Sr2CrWO6 (I4/m) by r²SCAN+U+rVV10 -> net magnetic moment μ 0.00 μ_B/atom
orthorhombic AlAuDy (Pnma) by r²SCAN -> ΔEf -0.88 eV/atom
orthorhombic BaMnO2 (Cmcm) by r²SCAN -> ΔEf -2.39 eV/atom
triclinic Na6P4O10·4H2O (P-1) by r²SCAN -> calculated lowest direct bandgap 4.07 eV